film of Im-3m Fe(100) on C2/c CaAl4O7(100); r²SCAN+rVV10 with HSE06 band edges (remark: this method failed a lab check: a barrier's change between two metals on one substrate); ΦBn 1.46 eV; ΦBp 4.41 eV
P6_3/mmc BN(0001)/Pnnm RuP2(010) heterostructure; r²SCAN+rVV10 with HSE06 band edges; VBM of the film relative to the substrate -0.91 eV; CBM of the film relative to the substrate 3.56 eV
Im-3m Cr(100) with a Pa-3 PdAs2(100) overlayer; r²SCAN+rVV10; W_sep 2.61 J m-2; shortest distance across the interface 2.39 Å; contact potential difference 1.40 eV
VCoSi/ZnO(0001) interface; r²SCAN; areal energy density of the interface 0.57 J m-2
1L-WS2/a-Al0.7Nd0.3O1.5 interface; r²SCAN with hybrid band edges (remark: a learned potential made the glass; this method failed its lab check; 4f levels left out); CBM of the insulator relative to the semiconductor 2.487 eV; VBM of the semiconductor relative to the insulator 1.757 eV
Al0.3125Ga0.6875As/AlAs on AlAs(001); HSE06 + spin-orbit coupling; CBM of the second layer relative to the first layer -0.116 eV; VBM of the first layer relative to the second layer 0.417 eV; calculated Eg(first layer) 1.691 eV; calculated Eg(second layer) 1.992 eV